First-principles data

formula; space group; system; method; remark; result; expt.
chromium titanium niobium nitride CrTiNbN3; P3m1, no. 156; +2% biaxial strain in the (11-20) plane; PET-OMat-S (machine-learned potential); -; V/N 10.0 Å³ per atom; -
molybdenum ruthenium phosphide Mo3Ru3P2; Pm, no. 6; -; GGA-PBEsol; -; "lattice parameter a 5.056 Å; b lattice parameter 2.961 Å; unit-cell edge length c 7.499 Å; calculated density 9.658 g cm⁻³; average distance from each atom to its closest neighbor 2.427 Å; lattice angle β of the conventional cell 90.56 deg"; -
Eu2ZnAl3; R-3m; -; GGA-PBEsol; -; largest single-site spin moment (m_max) 6.529 μB; -
platinum palladium selenide PtPdSe4; P2_1/c, no. 14; +3% uniaxial strain along [010]; rev-vdW-DF2; -; calculated lowest direct bandgap 0.686 eV; -
dhcp Au; -; -; GGA-PBE; -; mean density of states in a window of roughly ±0.2 eV centred on E_F 0.296 states/eV per atom; -
iron gallium arsenide Fe6GaAs; P-6m2, no. 187; spins alternating (0001) planes; SCAN; -; magnetic moment 0.07 Bohr magnetons per atom; -
Ga7PAs6; R3m, no. 160; -3.6% biaxial strain in the (0001) plane, other dimensions held; GGA-PBE; -; conduction-band effective mass 0.05 m0; -
ZnGeN2; P3m1, no. 156; -; GGA-PBEsol; -; "lattice parameter a 3.172 Å; unit-cell edge length c 5.289 Å; calculated density 5.982 g cm⁻³; average distance from each atom to its closest neighbor 1.874 Å; longest N–X distance (X = first-shell neighbor) 2.075 Å"; -
TiSiC2; P6_3mc, no. 186; -; GGA-PBEsol; -; conduction-band effective mass 0.35 m0; -
titanium oxide TiO2; P3_221, no. 154; -; GGA-PBEsol; -; total (electronic + ionic) dielectric constant 8.1; TiO2 (rutile, P42/mnm): static permittivity = 85 (ceramic, 99.5% TiO2)
AlIn3P2As2; Pmm2, no. 25; Pm order; GGA-PBEsol; -; V/N 25.3 Å³ per atom; -
Sn2Si3Ge5; I-4m2, no. 119; +1.2% biaxial strain in the (001) plane; MACE-MPA-0 (machine-learned potential); -; "strain energy E_s 1.659 meV per atom; avg. in-plane stress (+ = tension) 0.892 GPa"; -
copper manganese antimonide CuMnSb; I-4m2, no. 119; +2% biaxial strain in the (100) plane; MACE-MPA-0 (machine-learned potential); -; V/N 19.4 Å³ per atom; -
3C-SiC; -; +1% biaxial strain in the (111) plane; GGA-PBEsol; -; "strain energy E_s 3.691 meV per atom; avg. in-plane stress (+ = tension) 5.677 GPa"; -
Cd6Se5Te; R3; +2% uniaxial strain along [0001], other dimensions held; DFT-LDA; -; "average distance from each atom to its closest neighbor 2.638 Å; smallest first-neighbour distance of selenium 2.615 Å; longest Se–X distance (X = first-shell neighbor) 2.667 Å"; -
Zr4S5Se3; -; sheet; GGA-PBEsol; -; "average distance from each atom to its closest neighbor 2.574 Å; thickness d from the bottommost to the topmost atom 3.286 Å; lattice parameter a 3.675 Å; b lattice parameter 12.71 Å; avg. NN distance at the Zr site (6 neighbors) 2.595 Å"; -
calcium zinc fluoride CaZnF4; Cmmm, no. 65; -; GGA-PBEsol; -; ΔH_f -3.06 eV atom⁻¹; -
intermetallic Ni3Al4; C2/m, no. 12; +1.2% biaxial strain in the (100) plane; GGA-PBEsol; -; "longest Ni–X distance (X = first-shell neighbor) 2.503 Å; strain along the (100) plane normal -1.965 %"; -
thallium calcium bromide TlCaBr3; Pm-3m, no. 221; -; GGA-PBEsol; -; V/N 34.3 Å³ per atom; -
hexagonal Laves phase Os2Y; -; -4.5% biaxial strain in the (0001) plane, other dimensions held; DFT-LDA; -; "mean density of states in a window of roughly ±0.4 eV centred on E_F 0.708 states/eV per atom; strain energy E_s 142.0 meV per atom; avg. in-plane stress (+ = tension) -32.99 GPa"; -
NbCa3CAs2; P-6m2, no. 187; -; GGA-PBE; -; "calculated density 3.862 g cm⁻³; average distance from each atom to its closest neighbor 2.650 Å; lattice parameter a 3.709 Å; unit-cell edge length c 13.54 Å; avg. NN distance at the Nb site (3 neighbors) 2.141 Å"; -
RbLiTaNbO6; R3; on the lattice of KLiTaNbO6; DFT-LDA; doubtful; reciprocal of the direction-averaged inverse hole effective mass 2.064 m0; -
YSc2InN4; I-4m2; -; GGA-PBEsol; -; "calculated density 5.884 g cm⁻³; average distance from each atom to its closest neighbor 2.237 Å"; -
barium strontium oxide Ba3SrO4; Pm-3m, no. 221; +1.5% uniaxial strain along [001]; rigid-ion Morse (force field); -; V/N 20.2 Å³ per atom; -